cinnabar HgTe (P3121) / PET-MAD-S 1.6 (machine-learned potential) / relative energy E_rel (reference: P3221 structure): 1.25 meV atom⁻¹
Se (C2/m, no. 12) / PBE (remark: doubtful: it includes the strain energy of another functional's geometry) / relative energy E_rel (reference: P3221 structure): 140.2 meV atom⁻¹